DFT results

RhGa₃ (P4₂/mnm) by r²SCAN+D4 -> ρ0λ along the worst transport axis 87.5 10⁻¹⁶ Ω m², plasma frequency ratio (largest/intermediate) 1.5
TaSeS (P3m1) by r²SCAN+D4 -> ρ0λ along the worst transport axis 78.6 10⁻¹⁶ Ω m², in-plane averaged ωp 5.35 eV
Nb₂Te (P4/mmm) by r²SCAN+D4 -> ρ0λ along the worst transport axis 189.9 10⁻¹⁶ Ω m², in-plane averaged ωp 4.29 eV
Mo₃NiB₃ (Cmcm) by a sum over the Fermi surface (r²SCAN on LDA's structure, without spin-orbit coupling) -> ρ0λ along the worst transport axis 15.4 10⁻¹⁶ Ω m², current spin polarization (I_maj − I_min)/(I_maj + I_min) 0.0 %
Li₂IrSi (F4̄3m) by a sum over the Fermi surface (r²SCAN on HSE06's structure, without spin-orbit coupling) -> ρ0λ along the worst transport axis 8.3 10⁻¹⁶ Ω m², current spin polarization (I_maj − I_min)/(I_maj + I_min) 0.0 %
Ta₂Te (P4/mmm) by r²SCAN+D4 -> ρ0λ along the worst transport axis 211.4 10⁻¹⁶ Ω m², in-plane averaged ωp 4.09 eV
Rh3Ge4 (I41/a) by a sum over the Fermi surface (r²SCAN on LDA's structure, without spin-orbit coupling) -> ρ0λ along the worst transport axis 28.6 10⁻¹⁶ Ω m², current spin polarization (I_maj − I_min)/(I_maj + I_min) 0.0 %